Calculated properties

Within PBEsol, tetragonal CoNi2OsRhIr2Pt3 (No. 99) is found to have a formation energy of -0.04 eV/atom.

monoclinic Pt2FeGa (No. 4) was studied in r2SCAN, where its formation energy equals -0.44 eV/atom.

tetragonal KZnAs (No. 129) was studied in r²SCAN+rVV10, where its formation energy equals -0.56 eV/atom.

Within r2SCAN, monoclinic LiSc2(SH)S3 (No. 6) is found to have a formation energy of -1.68 eV/atom.

tetragonal Ga4Si9P10Te3 (No. 131) was studied in r²SCAN+rVV10, where its formation energy equals -0.16 eV/atom.

tetragonal Cu16Cd8Si7PoTe32 (No. 111) was studied in HSEsol, where its formation energy equals -0.26 eV/atom.

Within r2SCAN, Ni2Cu2Zn3 (I4/mmm) is found to have a formation energy of -0.17 eV/atom.

rhombohedral TlBaBi2Nb3O12 (No. 155) was studied in r2SCAN, where its formation energy equals -2.35 eV/atom.

Within r²SCAN+rVV10, Be2ReO(OH)N2 (Pmn21) is found to have a formation energy of -1.62 eV/atom.

tetragonal NbGeAs (No. 129) was studied in revTPSS, where its formation energy equals -0.58 eV/atom.

Within r²SCAN+rVV10, orthorhombic Zn3Be6SeS8 (No. 44) is found to have a formation energy of -1.10 eV/atom.

Within r2SCAN, triclinic KBa6Sr8Gd(O2)16 (No. 1) is found to have a formation energy of -2.05 eV/atom.

Within r2SCAN, tetragonal NaYIr3Si3 (No. 129) is found to have a formation energy of -0.93 eV/atom.

AgMn12Se12At (R3) was studied in HSE06, where its formation energy equals -0.98 eV/atom.

Within PBEsol, tetragonal HfGeTe (No. 129) is found to have a formation energy of -0.74 eV/atom.

tetragonal AlSbSiO6 (No. 102) was studied in r2SCAN, where its formation energy equals -2.48 eV/atom.